DFT-PBEsol predicts that Ta diffusion along the coincidence interface of Ru(0001) with Ta-terminated WC-type TaN(0001) (near-coincidence 16:13 cell, rotated through 13.9°, TaN layer under 2.2% and 2.2% in-plane strain) (remark: the same calculation in r2SCAN missed its lab check; an idealized interface; metastable, as the host can rebuild around the defect) has an energy of the Ta_Ru–V_Ru pair relative to the most stable Ta state there of 1.52 eV.